Simulation summary

When Zr36Au17C17PS (space group Cm) is calculated with r2SCAN, the atomic volume is 17 Å^3/atom.